amorphous InGaZnO4 (cooled at 270 K/ps), H atom (of a hydroxyl; nearest O at 0.974 and 1.82 Å; its O has Ga at 1.86 Å (which has 4 O)) at interstitial H (charge -1; as a hydroxyl; nearest metals Ga at 2.2 Å, Ga at 2.3 Å, Ga at 2.6 Å, Zn at 2.7 Å and Ga at 2.8 Å) | HSE06 on r2SCAN geometries (remark: such values missed their lab check, which had only other elements; a learned potential made the glass; metals trap two of the electrons, and in HSE06 such forms are almost never as stable as charge +1; includes a lasting rearrangement of the glass) | quadrupolar coupling C_Q(²H) 0.265 MHz | asymmetry parameter of the nuclear quadrupole interaction 0.12